First-principles data

Compound & Space group & System & Functional & Remark & Result \\
\hline
wurtzite AlN & P63mc & Tc on Al's site, net spin 2 μB at charge +2 and 1 μB at charge +1 & HISS & such values missed their lab check & vertical emission energy for radiative electron capture at charge state +2 3.72 eV; vertical optical ionization energy, electron to the conduction band, initial charge state +1 5.24 eV; photon energy of vertical emission on hole capture at charge +1, if radiative 1.37 eV; Franck-Condon photoionization energy for hole release from charge +2 2.90 eV \\
polar orthorhombic HfO2 & Pca21 & In-for-Hf substitution, N↑ − N↓ equivalent to 1 μB at q = 0 and 0 μB at q = -1 & DD-r2SCAN & the same atoms are lower as another defect; such values missed their lab check & vertical emission energy for radiative electron capture at charge state 0 4.51 eV; Franck-Condon photoionization energy for hole release from charge 0 2.36 eV \\